Relaxed structures from a DFT study of interstitial Ni at the Ga core of the Lomer edge dislocation in GaP (F-43m)

They can include metastable forms and reference structures, such as a clean host or a free molecule. Learned potentials proposed many of the starting structures, and made any amorphous part.

The defect in the dipole's cell (Ga280NiP280, charge +2, net moment 1.8 μB), relaxed in r2SCAN:
561
Lattice="19.1433 -19.3605 -1.9294 19.1434 19.3605 1.9258 0 0 15.4207" pbc="T T T"
Ga 8.984 -1.119 -0.053
Ga 19.154 -17.302 0
P 17.354 -15.865 -0.002
P 21.168 -15.919 0
Ga 19.653 -11.771 -0.001
Ga 23.485 -11.804 0.006
Ga 15.907 -11.667 -0.004
Ga 12.144 -11.502 -0.004
P 25.481 -10.453 0.011
P 21.588 -10.389 0
P 14.074 -10.254 -0.006
P 17.817 -10.333 -0.004
P 10.205 -10.246 -0.004
Ga 8.289 -6.41 -0.004
Ga 12.126 -6.415 -0.008
Ga 15.887 -6.315 -0.007
Ga 19.611 -6.232 -0.004
Ga 23.461 -6.215 0.001
Ga 27.383 -6.133 0.003
Ga 31.32 -6.133 0.002
P 10.209 -5.16 -0.007
P 6.462 -5.009 -0.003
P 13.964 -5.027 -0.009
P 17.675 -4.851 -0.006
P 21.481 -4.833 -0.002
P 25.362 -4.776 0
P 33.341 -4.775 0
P 29.351 -4.662 0.001
Ga 11.51 -1.24 -0.032
Ga 15.184 -0.869 -0.023
Ga 5.282 -0.799 0.012
Ga 1.445 -0.717 0.004
Ga 18.973 -0.726 -0.004
Ga 22.846 -0.674 -0.002
Ga 35.855 -0.672 -0.001
Ga 26.789 -0.577 -0.001
Ga 31.912 -0.577 -0.001
P 18.774 -18.647 1.928
Ga 21.389 -14.553 1.929
Ga 17.577 -14.507 1.925
P 23.399 -13.204 1.931
P 19.536 -13.138 1.925
P 15.831 -12.99 1.923
Ga 10.205 -8.958 1.923
Ga 14.072 -8.965 1.922
Ga 17.829 -8.997 1.924
Ga 21.604 -9.003 1.928
Ga 25.484 -9.025 1.937
P 8.271 -7.695 1.925
P 12.141 -7.699 1.921
P 15.95 -7.623 1.922
P 19.696 -7.595 1.925
P 23.533 -7.615 1.931
P 27.419 -7.57 1.932
Ga 10.197 -3.881 1.916
Ga 6.588 -3.681 1.908
Ga 13.84 -3.709 1.906
Ga 17.492 -3.501 1.922
Ga 21.302 -3.459 1.926
Ga 25.233 -3.378 1.928
Ga 33.47 -3.377 1.928
Ga 29.352 -3.23 1.929
P 8.48 -2.381 1.887
P 11.948 -2.418 1.929
P 4.902 -2.127 1.937
P 15.516 -2.144 1.933
P 19.297 -2.069 1.926
P 23.154 -2.035 1.927
P 35.547 -2.034 1.927
P 27.157 -1.929 1.927
P 31.545 -1.93 1.927
Ga 3.865 2.012 1.934
Ga 16.534 2.012 1.929
Ga 20.396 2.059 1.925
Ga 24.179 2.12 1.926
Ga 34.518 2.119 1.924
Ga 27.699 2.577 1.924
Ga 30.997 2.577 1.924
P 5.968 3.333 1.937
P 14.427 3.334 1.936
P 18.377 3.44 1.925
P 22.196 3.496 1.926
P 25.757 3.777 1.925
P 32.939 3.776 1.923
P 29.348 4.125 1.924
Ga 12.136 7.407 1.933
Ga 16.061 7.555 1.93
Ga 19.901 7.593 1.927
Ga 23.647 7.696 1.926
Ga 27.409 7.859 1.924
P 10.202 8.876 1.936
P 14.058 8.893 1.93
P 17.962 8.97 1.929
P 21.738 9.032 1.927
P 25.48 9.109 1.925
Ga 16.099 13.146 1.93
Ga 19.954 13.138 1.929
Ga 23.681 13.063 1.926
P 18.08 14.531 1.929
P 21.89 14.522 1.929
Ga 7.829 1.838 1.95
Ga 12.542 1.873 1.963
P 10.185 2.983 1.954
Ga 8.252 7.43 1.951
P 14.074 -10.255 3.849
Ga 12.12 -6.407 3.845
Ga 15.874 -6.303 3.843
P 10.204 -5.151 3.845
P 6.468 -4.995 3.839
P 13.951 -5.012 3.838
Ga 8.99 -1.171 3.849
Ga 15.104 -0.782 3.848
P 31.28 6.578 3.85
Ga 19.159 -17.302 3.855
P 17.358 -15.866 3.853
P 21.175 -15.92 3.855
Ga 19.656 -11.773 3.853
Ga 23.493 -11.809 3.858
Ga 15.907 -11.667 3.851
Ga 12.144 -11.502 3.851
P 25.492 -10.464 3.862
P 21.594 -10.393 3.854
P 17.819 -10.335 3.85
P 10.205 -10.246 3.851
Ga 8.287 -6.405 3.851
Ga 19.606 -6.228 3.851
Ga 23.459 -6.214 3.858
Ga 27.383 -6.133 3.859
Ga 31.32 -6.134 3.859
P 17.668 -4.847 3.85
P 21.477 -4.831 3.854
P 25.361 -4.775 3.856
P 33.34 -4.776 3.856
P 29.351 -4.662 3.857
Ga 11.409 -1.163 3.861
Ga 5.303 -0.788 3.864
Ga 1.451 -0.716 3.859
Ga 18.961 -0.716 3.852
Ga 22.842 -0.672 3.853
Ga 35.858 -0.672 3.854
Ga 26.787 -0.577 3.854
Ga 31.913 -0.577 3.854
P 7.406 0.514 3.867
P 12.995 0.52 3.857
P 3.502 0.667 3.86
P 16.907 0.668 3.853
P 20.779 0.715 3.852
P 24.662 0.788 3.854
P 34.037 0.787 3.852
P 28.229 1.297 3.852
P 30.469 1.297 3.852
Ga 10.198 4.457 3.887
Ga 6.143 4.717 3.867
Ga 14.261 4.723 3.866
Ga 18.164 4.81 3.854
Ga 21.977 4.856 3.854
Ga 25.658 5.097 3.852
Ga 33.038 5.096 3.851
Ga 29.348 5.37 3.851
P 8.24 5.968 3.87
P 12.162 5.964 3.866
P 16.153 6.158 3.857
P 20.017 6.224 3.854
P 23.722 6.373 3.853
P 27.417 6.579 3.851
Ga 10.207 10.322 3.864
Ga 14.068 10.328 3.859
Ga 17.954 10.36 3.856
Ga 21.731 10.372 3.854
Ga 25.484 10.4 3.852
P 16.021 11.741 3.857
P 23.611 11.748 3.852
P 12.138 11.79 3.86
P 19.862 11.771 3.856
Ga 18.259 15.904 3.857
Ga 22.076 15.873 3.859
P 20.261 17.295 3.857
P 18.776 -18.646 5.782
Ga 21.391 -14.554 5.783
Ga 17.578 -14.507 5.78
P 23.403 -13.207 5.784
P 19.538 -13.139 5.779
P 15.832 -12.99 5.778
Ga 10.204 -8.956 5.777
Ga 14.069 -8.962 5.774
Ga 17.826 -8.994 5.775
Ga 21.605 -9.004 5.779
Ga 25.49 -9.034 5.789
P 8.271 -7.692 5.779
P 12.139 -7.695 5.772
P 15.946 -7.618 5.77
P 19.697 -7.597 5.775
P 23.537 -7.62 5.784
P 27.42 -7.573 5.788
Ga 10.205 -3.878 5.776
Ga 6.568 -3.704 5.781
Ga 13.845 -3.708 5.769
Ga 17.483 -3.486 5.772
Ga 21.3 -3.457 5.78
Ga 25.233 -3.377 5.783
Ga 33.471 -3.377 5.783
Ga 29.352 -3.229 5.784
P 8.451 -2.423 5.769
P 11.962 -2.427 5.77
P 4.903 -2.127 5.787
P 15.509 -2.13 5.766
P 19.297 -2.066 5.778
P 23.154 -2.034 5.781
P 35.547 -2.034 5.782
P 27.157 -1.929 5.782
P 31.545 -1.929 5.782
Ga 7.851 1.834 5.795
Ga 12.552 1.839 5.784
Ga 3.875 2.013 5.788
Ga 16.536 2.017 5.781
Ga 20.397 2.06 5.78
Ga 24.179 2.12 5.781
Ga 34.52 2.12 5.78
Ga 27.7 2.578 5.78
Ga 30.999 2.577 5.779
P 10.204 2.977 5.803
P 5.982 3.327 5.789
P 14.427 3.327 5.785
P 18.38 3.442 5.781
P 22.198 3.496 5.781
P 25.758 3.777 5.78
P 32.94 3.776 5.778
P 29.349 4.125 5.779
Ga 8.268 7.412 5.799
Ga 12.143 7.413 5.793
Ga 16.065 7.556 5.785
Ga 19.903 7.593 5.782
Ga 23.648 7.697 5.78
Ga 27.41 7.859 5.779
P 10.206 8.874 5.792
P 14.064 8.896 5.788
P 17.964 8.971 5.784
P 21.739 9.032 5.781
P 25.48 9.109 5.78
Ga 16.099 13.145 5.786
Ga 19.954 13.137 5.784
Ga 23.688 13.07 5.774
P 18.079 14.53 5.784
P 21.89 14.522 5.785
Ga 19.158 -17.302 7.71
P 17.357 -15.865 7.708
P 21.173 -15.92 7.709
Ga 19.654 -11.771 7.705
Ga 23.491 -11.807 7.71
Ga 15.907 -11.666 7.704
Ga 12.144 -11.501 7.705
P 25.494 -10.469 7.718
P 21.593 -10.391 7.706
P 14.074 -10.254 7.701
P 17.818 -10.333 7.702
P 10.205 -10.245 7.704
Ga 8.289 -6.405 7.707
Ga 12.122 -6.409 7.7
Ga 15.88 -6.307 7.699
Ga 19.611 -6.232 7.7
Ga 23.461 -6.215 7.709
Ga 27.384 -6.133 7.713
Ga 31.32 -6.133 7.713
P 10.206 -5.153 7.704
P 6.46 -5.008 7.711
P 13.958 -5.02 7.695
P 17.675 -4.852 7.691
P 21.481 -4.833 7.706
P 25.362 -4.776 7.71
P 33.341 -4.776 7.711
P 29.352 -4.662 7.712
Ga 8.994 -1.187 7.702
Ga 11.422 -1.191 7.703
Ga 5.306 -0.79 7.715
Ga 15.113 -0.793 7.69
Ga 1.453 -0.715 7.713
Ga 18.965 -0.718 7.705
Ga 22.844 -0.672 7.708
Ga 35.859 -0.671 7.709
Ga 26.789 -0.577 7.709
Ga 31.914 -0.576 7.709
P 7.413 0.506 7.714
P 13.003 0.502 7.693
P 3.505 0.666 7.713
P 16.912 0.664 7.703
P 20.783 0.714 7.707
P 24.664 0.788 7.708
P 34.038 0.788 7.707
P 28.23 1.298 7.707
P 30.47 1.297 7.707
Ga 10.209 4.445 7.731
Ga 6.148 4.712 7.717
Ga 14.267 4.718 7.708
Ga 18.168 4.811 7.708
Ga 21.979 4.857 7.708
Ga 25.66 5.098 7.707
Ga 33.039 5.096 7.705
Ga 29.349 5.371 7.706
P 8.248 5.957 7.726
P 12.167 5.959 7.721
P 16.156 6.157 7.711
P 20.021 6.226 7.709
P 23.724 6.374 7.708
P 27.418 6.579 7.706
P 31.281 6.578 7.704
Ga 10.208 10.317 7.72
Ga 14.068 10.326 7.718
Ga 17.956 10.361 7.711
Ga 21.735 10.376 7.707
Ga 25.485 10.402 7.707
P 16.021 11.74 7.715
P 12.138 11.788 7.717
P 19.863 11.771 7.711
P 23.615 11.754 7.704
Ga 18.259 15.905 7.712
Ga 22.076 15.877 7.712
P 20.26 17.296 7.711
P 18.771 -18.647 9.637
Ga 21.383 -14.553 9.636
Ga 17.575 -14.506 9.635
P 23.393 -13.201 9.636
P 19.533 -13.136 9.633
P 15.83 -12.988 9.633
Ga 10.204 -8.958 9.632
Ga 14.072 -8.965 9.629
Ga 17.83 -8.998 9.629
Ga 21.605 -9.004 9.634
Ga 25.487 -9.031 9.641
P 8.271 -7.694 9.634
P 12.141 -7.7 9.626
P 15.951 -7.624 9.625
P 19.698 -7.596 9.63
P 23.536 -7.619 9.637
P 27.419 -7.572 9.641
Ga 10.208 -3.878 9.632
Ga 6.573 -3.698 9.641
Ga 13.85 -3.714 9.622
Ga 17.504 -3.506 9.616
Ga 21.308 -3.46 9.633
Ga 25.236 -3.378 9.637
Ga 33.471 -3.377 9.638
Ga 29.353 -3.229 9.638
P 8.46 -2.415 9.639
P 11.967 -2.429 9.635
P 15.538 -2.161 9.594
P 4.903 -2.127 9.64
P 19.308 -2.072 9.629
P 23.16 -2.035 9.635
P 35.547 -2.034 9.636
P 27.159 -1.929 9.637
P 31.545 -1.929 9.637
Ga 7.84 1.821 9.645
Ga 12.583 1.832 9.607
Ga 3.871 2.011 9.641
Ga 16.552 2.009 9.629
Ga 20.404 2.058 9.634
Ga 24.183 2.12 9.636
Ga 34.52 2.12 9.635
Ga 27.702 2.578 9.635
Ga 31 2.578 9.635
P 5.979 3.324 9.642
P 14.443 3.325 9.632
P 18.388 3.442 9.634
P 22.202 3.497 9.636
P 25.76 3.778 9.635
P 32.941 3.777 9.633
P 29.35 4.126 9.634
Ga 16.067 7.557 9.637
Ga 19.906 7.596 9.636
Ga 23.649 7.698 9.635
Ga 27.41 7.861 9.633
P 14.06 8.889 9.647
P 17.966 8.972 9.639
P 21.742 9.036 9.636
P 25.481 9.111 9.634
Ga 16.1 13.146 9.641
Ga 19.954 13.138 9.639
Ga 23.681 13.063 9.638
P 18.079 14.531 9.639
P 21.89 14.522 9.639
P 10.214 2.948 9.651
Ga 8.27 7.4 9.655
Ga 12.139 7.397 9.653
P 10.206 8.867 9.65
P 13.965 -5.032 11.544
P 17.678 -4.854 11.55
Ga 15.182 -0.841 11.51
P 13.102 0.435 11.472
Ga 14.274 4.721 11.546
Ga 19.144 -17.302 11.565
P 17.347 -15.864 11.563
P 21.147 -15.915 11.565
Ga 19.654 -11.772 11.562
Ga 23.488 -11.807 11.566
Ga 15.907 -11.667 11.56
Ga 12.144 -11.501 11.561
P 25.488 -10.463 11.569
P 21.591 -10.391 11.563
P 14.075 -10.254 11.558
P 17.818 -10.333 11.559
P 10.206 -10.246 11.56
Ga 8.289 -6.408 11.562
Ga 12.125 -6.416 11.554
Ga 15.888 -6.316 11.552
Ga 19.613 -6.234 11.558
Ga 23.462 -6.215 11.565
Ga 27.384 -6.133 11.567
Ga 31.32 -6.133 11.567
P 10.21 -5.16 11.556
P 6.464 -5.004 11.57
P 21.482 -4.833 11.562
P 25.363 -4.776 11.565
P 33.341 -4.775 11.566
P 29.352 -4.662 11.566
Ga 9.002 -1.155 11.56
Ga 11.434 -1.175 11.561
Ga 5.299 -0.79 11.566
Ga 1.448 -0.717 11.567
Ga 18.986 -0.725 11.557
Ga 22.853 -0.674 11.562
Ga 35.857 -0.672 11.564
Ga 26.792 -0.577 11.564
Ga 31.913 -0.576 11.564
P 7.393 0.512 11.575
P 3.496 0.665 11.567
P 16.942 0.657 11.553
P 20.797 0.712 11.561
P 24.67 0.787 11.563
P 34.036 0.787 11.562
P 28.231 1.298 11.562
P 30.471 1.298 11.562
Ga 10.192 4.396 11.582
Ga 6.131 4.715 11.566
Ga 18.173 4.81 11.56
Ga 21.982 4.856 11.563
Ga 25.661 5.098 11.562
Ga 33.038 5.097 11.561
Ga 29.349 5.371 11.561
P 8.244 5.942 11.588
P 12.157 5.932 11.588
P 16.16 6.159 11.564
P 20.023 6.227 11.563
P 23.725 6.375 11.563
P 27.418 6.58 11.561
P 31.28 6.58 11.559
Ga 10.207 10.319 11.573
Ga 14.068 10.327 11.57
Ga 17.954 10.36 11.567
Ga 21.732 10.373 11.566
Ga 25.484 10.401 11.563
P 16.021 11.741 11.569
P 23.612 11.75 11.566
P 12.138 11.788 11.571
P 19.862 11.771 11.567
Ga 18.259 15.905 11.566
Ga 22.076 15.877 11.566
P 20.26 17.295 11.565
Ga 12.93 1.689 13.41
P 18.769 -18.647 13.493
Ga 21.379 -14.552 13.494
Ga 17.573 -14.506 13.491
P 23.384 -13.197 13.498
P 19.53 -13.136 13.491
P 15.829 -12.988 13.489
Ga 10.206 -8.959 13.488
Ga 14.073 -8.965 13.486
Ga 17.83 -8.998 13.487
Ga 21.605 -9.004 13.491
Ga 25.487 -9.029 13.497
P 8.271 -7.696 13.49
P 12.142 -7.699 13.484
P 15.951 -7.623 13.484
P 19.698 -7.596 13.488
P 23.535 -7.618 13.493
P 27.418 -7.571 13.496
Ga 10.215 -3.891 13.485
Ga 6.58 -3.693 13.499
Ga 13.867 -3.743 13.474
Ga 17.507 -3.51 13.48
Ga 21.308 -3.461 13.49
Ga 25.236 -3.378 13.493
Ga 33.471 -3.377 13.493
Ga 29.353 -3.229 13.494
P 11.987 -2.453 13.464
P 8.479 -2.413 13.478
P 15.532 -2.163 13.456
P 4.906 -2.126 13.496
P 19.306 -2.071 13.488
P 23.159 -2.035 13.491
P 35.547 -2.034 13.492
P 27.159 -1.929 13.492
P 31.545 -1.929 13.492
Ga 7.728 1.856 13.505
Ga 3.833 2.013 13.496
Ga 16.603 2.004 13.48
Ga 20.42 2.056 13.489
Ga 24.188 2.119 13.491
Ga 34.514 2.119 13.49
Ga 27.703 2.578 13.489
Ga 30.998 2.577 13.49
P 5.903 3.35 13.5
P 14.529 3.358 13.489
P 18.417 3.447 13.49
P 22.211 3.498 13.491
P 25.763 3.778 13.49
P 32.937 3.777 13.489
P 29.35 4.126 13.489
Ga 8.261 7.412 13.504
Ga 12.138 7.404 13.503
Ga 16.061 7.554 13.494
Ga 19.902 7.593 13.492
Ga 23.648 7.697 13.491
Ga 27.41 7.86 13.489
P 10.203 8.87 13.501
P 14.058 8.891 13.498
P 17.962 8.969 13.495
P 21.738 9.032 13.492
P 25.48 9.109 13.49
Ga 16.1 13.147 13.495
Ga 19.955 13.138 13.494
Ga 23.684 13.066 13.495
P 18.08 14.531 13.494
P 21.891 14.522 13.494
P 9.993 2.956 13.598
Ni 10.878 1.102 14.505
P 7.367 0.529 15.434
P 3.49 0.667 15.426
P 16.911 0.665 15.418
P 20.784 0.713 15.419
P 24.665 0.787 15.42
P 34.034 0.787 15.418
P 28.229 1.298 15.418
P 30.469 1.297 15.418
Ga 6.12 4.723 15.435
Ga 14.252 4.72 15.439
Ga 18.166 4.81 15.421
Ga 21.978 4.856 15.419
Ga 25.659 5.097 15.418
Ga 33.037 5.097 15.416
Ga 29.348 5.371 15.417
P 12.141 5.947 15.425
P 8.207 5.99 15.449
P 16.148 6.155 15.422
P 20.018 6.225 15.421
P 23.723 6.374 15.419
P 27.417 6.579 15.417
P 31.279 6.579 15.415
Ga 10.205 10.32 15.428
Ga 14.067 10.328 15.425
Ga 17.954 10.36 15.422
Ga 21.73 10.371 15.42
Ga 25.484 10.4 15.418
P 16.021 11.741 15.423
P 23.61 11.748 15.42
P 12.137 11.789 15.425
P 19.861 11.77 15.421
Ga 18.26 15.905 15.422
Ga 22.079 15.876 15.422
P 20.261 17.295 15.421
P 13.042 0.527 15.464
Ga 10.131 4.474 15.471
